rev-vdW-DF2 predicts that Co(Me-amd) adsorbed on Co/Si-terminated CoSi2(110) (Me-amd: N,N'-dimethylacetamidinate) has a shortest bond from adsorbate Co to surface Si of 2.36 Å, a shortest bond from adsorbate Co to surface Co of 2.66 Å, a shortest bond from adsorbate N to surface Si of 1.83 Å, a Co-N bond length within the adsorbate of 1.97 Å, a longest C-N bond length within the adsorbate of 1.46 Å and a C-C bond length within the adsorbate of 1.51 Å. r2SCAN+rVV10 gives polar orthorhombic (Pca21) Hf0.5Zr0.5O2 with Ta on 6.25% of the cation sites and N on 3.12% of the anion sites (stress-free, one quasi-random Hf15Zr15Ta2O62N2 cell) (remark: not checked against measurements) a mean optical permittivity of 5.06. r2SCAN+rVV10 gives a rearranged form of hydroxylated hexagonal La2O3(0001), with OH, after adsorbing 3.3 HCl per nm² (1.20 nm² cell) (remark: a rebuilt layer, which a real surface needn't reach) a number of broken back bonds in the cell of 12. r2SCAN-D4//PBE0-D3(BJ) predicts that the gas-phase reaction La(dmap)3 + H2O → La(OH)(dmap)2 + Hdmap (dmap: 1-dimethylamino-2-propoxo) (remark: not checked against measurements) has a reaction enthalpy at 298 K of 44.9 kJ/mol. RPBE on rescaled r2SCAN geometries gives one fluorine atom introduced into the amorphous Ta₃₆Si₁₄N₅₀ structure (average over simulation cells, zero-point energy not included) (remark: not checked against measurements; a cell of the glass isn't fully settled; for H in metallic glasses such barriers are mostly above the measured ones; a learned potential made the glass) an activation energy of permeation (per atom, from F2 gas) of -0.85 eV and an activation energy of diffusion of 2.50 eV. DD-r2SCAN gives mercury incorporated on the zirconium sublattice (Hg_Zr) in monoclinic ZrO₂ (total magnetization (μB): 0 for q = 0, 1 for q = -1, metastable minimum for q = -1) (remark: one charge is never the lowest (negative U)) a transition level above valence band (0/-1) of 4.35 eV and a transition level below conduction band (0/-1) of 1.66 eV. HSE06 + transition-state theory with r2SCAN prefactors predicts that interstitial H in amorphous In-Zn oxide (In:Zn = 1:3) (153-atom sample no. 5) (remark: a learned potential made the glass; the activation energy is too high, to judge by measurements; the highest saddle's energy is only estimated) has an activation energy of the defect's diffusivity (charge +1, 100 to 400 °C) of 1.33 eV and a log10 of the diffusivity's Arrhenius prefactor in cm²/s (charge +1, 100 to 400 °C) of -1.6. transition-state theory on optB88-vdW//r2SCAN+rVV10 gives the reaction O-[C5H13O2Si]* + MoCl5 → O-MoCl4* + [C5H13O2Si]Cl* at a full inhibitor layer of trimethoxy(propyl)silane (bound by Si(nPr)(OMe)3 + H* → SiC5H13O2* + CH4O; 2.0 per nm²), less one molecule per cell, on amorphous TiO2 with 4.1 OH per nm² (1.46 nm² cell, gas at 10 Pa) (remark: not checked against measurements; from a constrained structure, not a true saddle; one patch of a glass that a learned potential made; the true top may be higher; with estimated vibrations) a log10 of the rate constant of the reaction from the adsorbed state in s⁻¹ (400 °C) of 2.9. TASK gives oxygen vacancy near the a-Al₂O₃/a-InGa₃Zn₂O₈ interface (layer: amorphous InGa₃Zn₂O₈, distance from interface 1: 5.0 Å, bonded atoms: 2 Ga + 2 Zn) (remark: one site in one model; shallow levels aren't counted; includes a wider rearrangement of the stack; a lower structure may be missing) a stable charge with the Fermi level at the VBM of amorphous InGa3Zn2O8 of 2 e and a stable charge with the Fermi level at the CBM of amorphous InGa3Zn2O8 of 0.00 e. RPBE//rev-vdW-DF2 predicts that the reaction CH3CNCH3* + O* → CH3NCCH2* + OH* on Cu(111) has an activation barrier from the separately adsorbed reactants of 0.84 eV. HSE06 on r2SCAN geometries predicts that an In atom (bonded to 5 O; 2.79 Å from the defect) at an O vacancy holding one H (charge +1; as H on metal; the missing O was bonded to 2 In, 1 Ga and 1 Zn; nearest metals In at 2.1 Å, Zn at 2.2 Å, Ga at 2.2 Å, In at 2.8 Å and Ga at 3.3 Å) in amorphous InGaZnO₄ quenched at 3 K/ps (remark: such values missed their lab check, which had only other elements; a learned potential made the glass; includes a lasting rearrangement of the glass) has a quadrupole coupling C_Q of ¹¹⁵In of -328 MHz. LAK ΔSCF on r2SCAN geometries gives an O atom (neighbours Ga at 1.85 Å (which has 4 O), Zn at 1.98 Å (4 O), Zn at 2.00 Å (4 O), Zn at 2.31 Å (4 O); 3.37 Å from the defect) at an O vacancy holding one H (charge +1; as H on metal; the missing O was bonded to 2 Ga and 1 Zn; nearest metals Ga at 1.8 Å, Zn at 1.9 Å, Zn at 2.5 Å, Ga at 3.2 Å and Zn at 3.6 Å) in amorphous oxide of Ga and Zn in the atomic ratio 1:2 (remark: not checked against measurements; a learned potential made the glass; includes a lasting rearrangement of the glass; without the cell's charged background, about 0.2 eV higher per unit of positive charge) a core-level O 1s binding-energy shift (relative to its element's mean in the defect-free film) of 0.54 eV. r2SCAN on HSE06 geometries predicts that molybdenum incorporated on the hafnium sublattice (Mo_Hf) in m-HfO₂ (charge -2, spin 1, about C1 symmetry, nucleus: Hf with 7 O at 1.99 to 2.28 Å, 3.93 Å from the atom with the most spin) (remark: this charge is never the stable one) has a net spin on the atom (in its Voronoi cell) of 0.008 electrons. r2SCAN predicts that a Zn atom (bonded to 4 O; 3.37 Å from the defect) at interstitial H (charge +1; as a hydroxyl; nearest metals Zn at 2.5 Å, Zn at 2.5 Å, Zn at 2.5 Å, In at 2.6 Å and In at 2.7 Å) in non-crystalline In–Ga–Zn oxide with [In]:[Ga]:[Zn] = 2:1:2 (remark: such values missed their lab check; a learned potential made the glass; the structure isn't a minimum in HSE06; the sign means little, as η is near 1) has a quadrupole coupling C_Q of ⁶⁷Zn of 17.6 MHz and a field-gradient asymmetry η of 0.98. r2SCAN gives an O atom (bonded to 1 In and 4 Zn; to 1 In and 3 Zn without the defect; 3.99 Å from the defect) at interstitial H (charge -1; as H on metal; nearest metals Zn at 1.6 Å, Zn at 1.9 Å, Zn at 2.4 Å, Zn at 2.4 Å and Zn at 2.9 Å) in amorphous oxide of In and Zn in the atomic ratio 1:5 (remark: not checked against measurements; a learned potential made the glass; usually not the lowest form at this charge; without the cell's charged background, about 0.2 eV higher per unit of positive charge; with the core hole its sign may differ) an initial-state O 1s binding-energy shift (relative to its element's mean in the defect-free film) of -0.06 eV and an initial-state O 1s binding-energy shift (relative to the same atom without the defect) of -0.14 eV. HSE06 predicts that Ca migration by the interstitial mechanism in bixbyite In2O3 (Ia-3) (path: the lowest for long-range travel, charge +2) (remark: not checked against measurements) has a migration barrier of 1.36 eV, a migration volume (positive if pressure raises the barrier) of 6.3 Å³, a slope of the migration barrier with tensile biaxial strain in the (001) plane (minimum over orientations) of -155 meV/%, a slope of the migration barrier with tensile biaxial strain in the (001) plane (maximum over orientations) of 21 meV/%, a slope of the migration barrier with tensile strain under uniaxial stress along [110] (minimum over orientations) of -135 meV/% and a slope of the migration barrier with tensile strain under uniaxial stress along [110] (maximum over orientations) of 61 meV/%. RPA+rSE@PBEsol//r2SCAN+rVV10 predicts that monomeric trimethylaluminum on bare InP(110) (molecularly adsorbed at 0.68 per nm²) (remark: not checked against measurements; counts from the monomer, though the vapour can be largely dimers) has an adsorption energy (negative if bound) of -1.34 eV. harmonic transition-state theory on r2SCAN+rVV10//rev-vdW-DF2 gives the surface reaction Mo(NH₃)F(ads) → Mo(NH₃)(ads) + F(ads) on the Mo/N-terminated (001) plane of β-Mo₂N (remark: the same calculation in rev-vdW-DF2 missed its lab check on barriers) a log10 of the forward rate constant in s⁻¹ (200 °C) of 5.9, a log10 of the forward rate constant in s⁻¹ (300 °C) of 7.0 and a log10 of the forward rate constant in s⁻¹ (400 °C) of 7.7. harmonic transition-state theory on rev-vdW-DF2 gives the reaction CH3C(CH)CHC(CH3)CH2O* + O* → CH3C(C)CHC(CH3)CH2O* + OH* on Ru(0001) (remark: this method missed its lab check on barriers) a log10 of the forward rate constant in s⁻¹ (200 °C, per site at unit coverages) of -0.8, a log10 of the forward rate constant in s⁻¹ (300 °C, per site at unit coverages) of 1.7, a log10 of the forward rate constant in s⁻¹ (400 °C, per site at unit coverages) of 3.5 and a log10 of the backward rate constant in s⁻¹ (300 °C, per site at unit coverages) of 4.2. r2SCAN gives an In atom (bonded to 6 O; 3.04 Å from the defect) at interstitial H (charge -1; as a hydroxyl; nearest metals In at 2.7 Å, In at 2.8 Å, In at 2.8 Å, In at 2.8 Å and In at 2.9 Å) in amorphous oxide of In and Zn in the atomic ratio 5:1 (remark: such values missed their lab check, which had only other elements; a learned potential made the glass; metals trap two of the electrons, and in HSE06 such forms are almost never as stable as charge +1; includes a lasting rearrangement of the glass) a quadrupole coupling C_Q of ¹¹⁵In of -131 MHz and a field-gradient asymmetry η of 0.39. r2SCAN+rVV10 predicts that Si(111), with one Cl on each top Si atom, after replacing 0.9 Cl per nm² by F (1.15 nm² cell) (remark: this method missed its lab check on level shifts) has a shift of the vacuum level from the unmodified surface (against the potential deep in the slab) of 0.07 eV. rev-vdW-DF2 gives AlHCl_ads on nickel (111) (remark: this method missed its lab check; some starts fell apart, so it may be short-lived) a formation energy (against Al(s) and HCl(g)) of -2.21 eV. r2SCAN predicts that He trapped at a vacancy of N in TaN (P-6m2) (He next to 2 N and 4 Ta) has a vibrational energy ħω of He in the fixed host (lowest of three modes) of 49 meV, a vibrational energy ħω of He in the fixed host (middle of three modes) of 52 meV and a vibrational energy ħω of He in the fixed host (highest of three modes) of 84 meV. HSE06 on r2SCAN geometries predicts that a Ga atom (neighbours O at 1.90, 1.92, 1.93, 2.05 and 2.12 Å; nearest metal Ga at 2.90 Å; 3.71 Å from the defect) at an O vacancy (charge +1; the missing O was bonded to 3 Ga; nearest metals Ga at 1.7 Å, Ga at 2.0 Å, Ga at 2.3 Å, Ga at 3.3 Å and Ga at 3.3 Å) in amorphous Ga₂O₃ (remark: a learned potential made the glass; this form is never the stable one in HSE06) has a net s spin on the atom (in its PAW sphere) of 0.004 electrons, a net p spin on the atom (in its PAW sphere) of 0.002 electrons and a net d spin on the atom (in its PAW sphere) of 0.000 electrons.